| crystal | system | method | remark | infrared intensity (per cell, field normal to the surface) [km/mol] |
|---|---|---|---|---|
| α-cristobalite SiO₂(101) surface with 4.9 single silanol groups per nm² | band of the bend of OH bonded to Si (mixed with the Si-O stretch of OH bonded to Si; motion of the slab's own bonds; the higher in wavenumber of 2 such; one mode per cell) at the reacting site before the step O-MoCl4* + BEt3 → O-MoEtCl3* + BEt2Cl (earlier: MoCl5 binds at O-H and loses Cl as HCl), 1.6 nm² supercell | rev-vdW-DF2 | not checked against measurements | 4.2 |